First-principles data

When Hf2TiS3Se3 [P3m1, #156] (+1.2% (0001) biaxial strain) is calculated with PET-OMAD-S+D3(BJ) (machine-learned potential), the total energy per atom referenced to zero strain is 2.589 meV/atom and the mean in-plane stress σ_∥ (positive = tensile) is 1.671 GPa.

We ran GGA-PBEsol on SrPbZrRuO6 [Pmmm] and found that its mean atomic volume is 13 Å³/atom.

When a freestanding sheet of Nb2GeO2 is calculated with SCAN, the DOS within ~0.2 eV of E_F is 0.590 states/eV per atom.

When PtCo3Si4 [P4mm] is calculated with GGA-PBE, the density ρ is 8.192 g/cm^3, the average nearest-neighbor distance ⟨d_NN⟩ is 2.334 Å, the a-axis lattice constant is 3.148 Å, the unit-cell parameter c is 9.903 Å and the average nearest-neighbor distance at the 10-coordinate Co site is 2.549 Å.

When Rb4ZrSe4 [P-43m] is calculated with PET-OMat-S (machine-learned potential), the mean atomic volume is 39 Å³/atom.

We ran rVV10 on SnMoS2Se2 [Cm, #8] and found that its a-axis lattice constant is 13.24 Å, its b lattice parameter is 3.608 Å, its unit-cell parameter c is 6.844 Å, its density ρ is 5.097 g/cm^3, its average nearest-neighbor distance ⟨d_NN⟩ is 2.502 Å and its β (conventional cell) is 119.5 °.

When Al5P3Sb2 [R3m, #160] is calculated with GGA-PBE, the ΔE_f is -0.4 eV atom⁻¹.

When HfZrTi2Si8 [Cm, #8] (+2.4% biaxial (001) strain at constant perpendicular cell length) is calculated with GGA-PBE (remark: doubtful), the total energy per atom referenced to zero strain is 18.60 meV/atom.